DFT results

Task: estimate the HSE06 result for Ir on Ga's site in β-Ga2O3 (space group C2/m) (on the 4i site with 6 O neighbours at a mean 2.00 Å) (remark: spin-orbit coupling matters here, and is left out; less sure for a partly filled d or f shell; the host's gap may be too narrow).
Answer: transition level ε(2+/+) measured from the VBM 1.06 eV, transition level ε(2+/+) measured down from the CBM 3.16 eV, transition level ε(+/0) measured from the VBM 2.31 eV and transition level ε(+/0) measured down from the CBM 1.91 eV
Experimentally, Ga2O3 (C2/m) has a defect level below the conduction band of 2.25 eV (single crystal, for Ir, deep donor, Ir3+/Ir4+, Ga(II) site, optical threshold, photoinduced IR absorption).

Q: What does HSE06 give for O_i defect in amorphous In-Ga-Zn oxide, cation ratio In:Ga:Zn = 1:3:6 (average over sites) (remark: a learned potential made the glass; not checked against measurements, and a related check on crystals missed)?
A: The transition level ε(0/2-) measured from the VBM is 1.45 eV.

Q: What does HSE06 give for the point defect $\mathrm{Si_{i}}$ in wurtzite CdS (space group P6$_3$mc) (remark: a lower state may be missing; the guest may have taken a host atom's site; this method missed its lab check)?
A: The transition level ε(4+/2+) measured from the VBM is 0.91 eV and the transition level ε(4+/2+) measured down from the CBM is 1.32 eV.

Task: estimate the r2SCAN+rVV10 on r2SCAN geometries result for an extra Mg atom in amorphous Al2O3 (mean over cells' lowest sites) (remark: not checked against measurements; a learned potential made the glass; charge or spin leaves the guest in some cells; a charge between them is left out, as it didn't stay on the guest).
Answer: transition level ε(2+/0) measured from the VBM 3.51 eV

Task: estimate the HSE06 result for Ge on S's site in 1T-HfS2 (space group P-3m1) (remark: a charge may not be stable).
Answer: transition level ε(-/2-) measured from the VBM 1.67 eV and transition level ε(-/2-) measured down from the CBM 0.16 eV

Task: estimate the r2SCAN+rVV10 result for O on an outer site of N in free-standing monolayer WSi2N4 (remark: such values missed their lab check).
Answer: transition level ε(+/-) measured from the VBM 1.70 eV, transition level ε(+/-) measured down from the CBM 0.54 eV and charge-state transition energy E(+1/-1) on the absolute vacuum scale -3.52 eV

Task: estimate the G0W0 from r2SCAN + r2SCAN relaxation energies result for the point defect $\mathrm{Pt_{Si}}$ in sinoite (Si$_2$ON$_2$) (remark: spin-orbit coupling matters here, and is left out; less sure for a partly filled d or f shell; a charge may not be stable; the carriers may be the host's own; the host's gap may be too narrow; not converged with the cell's size; not checked against measurements).
Answer: transition level ε(2+/+) measured from the VBM 0.38 eV

Q: What does r2SCAN+rVV10 with HSE06 band edges give for the point defect $\mathrm{As_{Ge}}$ in alpha-GeSe (space group Pnma) (remark: this method missed its lab check)?
A: The transition level ε(+/-) measured from the VBM is 0.94 eV and the transition level ε(+/-) measured down from the CBM is 0.42 eV.

Task: estimate the HSE06 result for B on C's site next to B on Si's site in 3C-SiC (space group F-43m) (in its lowest form at each charge) (remark: not checked against measurements).
Answer: transition level ε(+/0) measured from the VBM 0.04 eV, d(E$_T$ − E$_V$)/dp, +1/0 level 4 meV/GPa and pressure coefficient of E$_C$ − ε(+1/0) -6 meV/GPa

Task: estimate the G0W0 from r2SCAN + r2SCAN relaxation energies result for the point defect $\mathrm{Ta_{i}}$ in α-Al$_2$O$_3$ (space group R$\bar{3}$c) (remark: a lower state may be missing; the guest may have taken a host atom's site; spin-orbit coupling matters here, and is left out; less sure for a partly filled d or f shell; an unsure finite-size correction; the host's gap may be too narrow; not converged with the cell's size; not checked against measurements).
Answer: transition level ε(5+/4+) measured from the VBM 3.75 eV and transition level ε(4+/3+) measured from the VBM 4.86 eV

Q: What does DD-RSH-CAM give for As on S's site in zinc-blende ZnS (space group F-43m) (remark: this method missed its lab check)?
A: The transition level ε(2+/+) measured from the VBM is 0.52 eV, the transition level ε(2+/+) measured down from the CBM is 3.57 eV, the transition level ε(+/0) measured from the VBM is 0.89 eV, the transition level ε(+/0) measured down from the CBM is 3.21 eV, the transition level ε(0/-) measured from the VBM is 1.54 eV and the transition level ε(0/-) measured down from the CBM is 2.55 eV.

Task: estimate the r2SCAN with HSE06 band edges result for the point defect $\mathrm{Al_{Zr}}$ in t-ZrO$_2$ (remark: the host's gap may be too narrow; the carriers probably lie mostly on the host's atoms; this method missed its lab check).
Answer: transition level ε(2+/+) measured from the VBM 1.12 eV, transition level ε(2+/+) measured down from the CBM 4.58 eV, transition level ε(+/-) measured from the VBM 1.43 eV and transition level ε(+/-) measured down from the CBM 4.28 eV

Task: estimate the G0W0 from r2SCAN + r2SCAN+rVV10 relaxation energies result for the point defect $\mathrm{Ta_{In}}$ in zinc-blende InP (remark: spin-orbit coupling matters here, and is left out; less sure for a partly filled d or f shell; not converged with the cell's size; not checked against measurements).
Answer: transition level ε(2+/+) measured from the VBM 0.70 eV

Task: estimate the r2SCAN with HSE06 band edges result for the point defect $\mathrm{Ni_{Al}}$ in ordered Sc$_{0.125}$Al$_{0.875}$N (space group Cm) (ordered alloy, Wyckoff position 2a, coordinated by 4 N at an average distance of 1.91 Å) (remark: less sure for a partly filled d or f shell; the host's gap may be too narrow; this method missed its lab check).
Answer: transition level ε(+/0) measured from the VBM 0.81 eV, transition level ε(+/0) measured down from the CBM 4.54 eV, transition level ε(0/-) measured from the VBM 2.48 eV, transition level ε(0/-) measured down from the CBM 2.87 eV, transition level ε(-/2-) measured from the VBM 4.46 eV and transition level ε(-/2-) measured down from the CBM 0.89 eV

Task: estimate the dielectric-dependent range-separated hybrid r2SCAN result for carbon atom replacing selenium in a free-standing 1T-HfSe$_2$ monolayer (remark: a shallow level, mostly set by the cell's size; depends on the cell's size; one charge is never the lowest in HSE06 (negative U); a charge is only barely stable; such values missed their lab check).
Answer: transition level ε(-/2-) measured from the VBM 0.84 eV, transition level ε(-/2-) measured down from the CBM 1.21 eV and charge-state transition energy E(-1/-2) on the absolute vacuum scale -5.65 eV

Task: estimate the DD-RSH-CAM result for the point defect $\mathrm{P_{O}}$ in hexagonal La$_2$O$_3$ (site 2d, coordinated by 4 La and 3 O at 2.60 Å on average) (remark: r2SCAN misplaces the host's 4f levels; an unsure finite-size correction; the host's gap may be too wide; this method missed its lab check).
Answer: transition level ε(5+/-) measured from the VBM 3.69 eV and transition level ε(5+/-) measured down from the CBM 2.59 eV

Task: estimate the HISS result for the point defect $\mathrm{Se_{O}}$ in monoclinic HfO$_2$ (on O bonded to 3 Hf at 2.08 Å on average, magnetization 0 μB per cell at charge +4 and 1 μB per cell at charge +3, not the lowest-energy form at charge +4) (remark: it has rearranged away from the named sites; one charge is never the lowest (negative U); this method missed its lab check).
Answer: transition level ε(4+/3+) measured from the VBM 2.40 eV and transition level ε(4+/3+) measured down from the CBM 4.17 eV

Task: estimate the HISS result for technetium substituting for gallium in zinc-blende GaP (space group #216) (N↑ − N↓ equivalent to 0 μB at q = 0 and 1 μB at q = -1) (remark: this method missed its lab check).
Answer: transition level ε(0/-) measured from the VBM 1.89 eV and transition level ε(0/-) measured down from the CBM 0.65 eV

Q: What does r²SCAN give for N on O's site in amorphous In-Ga-Zn oxide (In:Ga:Zn = 1:1:4) (at an O site originally bonded to Ga at 1.83 Å, Zn at 1.98 Å, In at 2.05 Å) (remark: a learned potential made the glass; not checked against measurements, and a related check on crystals missed; one site in one model)?
A: The transition level ε(+/-) measured from the VBM is 0.80 eV.

Q: What does r2SCAN+rVV10 on r2SCAN geometries give for Cu_i in amorphous Na$_2$Si$_2$O$_5$ (ground-state site in each structural model, averaged over models) (remark: not checked against measurements; a learned potential made the glass)?
A: The transition level ε(2+/+) measured from the VBM is 0.94 eV and the transition level ε(+/-) measured from the VBM is 3.41 eV.

Task: estimate the r²SCAN result for N on O's site next to interstitial H in cubic Y2O3 (space group Ia-3) (in its lowest form at each charge) (remark: the pair may not be bound; not checked against measurements).
Answer: transition level ε(3+/0) measured from the VBM 0.42 eV, d(E$_T$ − E$_V$)/dp, +3/0 level -13 meV/GPa and pressure coefficient of E$_C$ − ε(+3/0) 40 meV/GPa

Task: estimate the HSE06 result for the point defect $\mathrm{Os_{Si}}$ in alpha-quartz SiO$_2$ (total spin moment of 2 μB in the +2 charge state and 1 μB in the +1 charge state) (remark: the spin is unsure).
Answer: transition level ε(2+/+) measured from the VBM 0.91 eV and transition level ε(2+/+) measured down from the CBM 6.91 eV

Q: What does r²SCAN give for the $\mathrm{O_{N}}$–$\mathrm{V_{Ga}}$ complex in hexagonal GaN (lowest-energy configuration for each charge state) (remark: not checked against measurements)?
A: The transition level ε(-/2-) measured from the VBM is 1.41 eV, the d(E$_T$ − E$_V$)/dp, -1/-2 level is 4 meV/GPa and the pressure coefficient of E$_C$ − ε(-1/-2) is 32 meV/GPa.

Q: What does r2SCAN+rVV10 + spin-orbit coupling give for Sc_Mo point defect in suspended monolayer 2H-MoSe$_2$ (remark: its spin or shape changed in this method; such values missed their lab check)?
A: The transition level ε(0/-) measured from the VBM is 0.65 eV, the transition level ε(0/-) measured down from the CBM is 0.81 eV, the charge-state transition energy E(0/-1) on the absolute vacuum scale is -4.83 eV, the transition level ε(-/2-) measured from the VBM is 1.52 eV, the transition level ε(-/2-) measured down from the CBM is -0.05 eV and the charge-state transition energy E(-1/-2) on the absolute vacuum scale is -3.96 eV.